Simulation summary

| crystal | space group | theory | calculated band gap [eV] |
|---|---|---|---|
| Mn4Ta3Ti | P4/mmm | r2SCAN | 0.00 |